Computed values

Q: What does HSE06 on r2SCAN geometries give for an O atom (bonded to 1 In and 2 Zn; 3.30 Å from the defect) at an O vacancy holding two H (charge +2; as one H on metal and a hydroxyl; the missing O was bonded to 4 In; nearest metals In at 2.3 Å, In at 2.3 Å, In at 2.3 Å, In at 2.6 Å and Ga at 3.6 Å) in low-density a-InGaZnO4 model with ρ = 5.53 g·cm⁻³ (remark: such values missed their lab check; a learned potential made the glass)?
A: The quadrupole coupling C_Q of ¹⁷O is 4.62 MHz.

Task: estimate the r²SCAN result for an O atom (bonded to 1 In, 1 Ga and 1 Zn; 3.47 Å from the defect) at interstitial H (charge +1; as a hydroxyl; nearest metals Zn at 2.5 Å, In at 2.6 Å, In at 2.9 Å, In at 3.1 Å and Ga at 3.2 Å) in amorphous indium gallium zinc oxide with an atomic ratio of In:Ga:Zn = 4:2:3 (remark: such values missed their lab check; a learned potential made the glass).
Answer: quadrupole coupling C_Q of ¹⁷O 4.63 MHz and field-gradient asymmetry η 0.47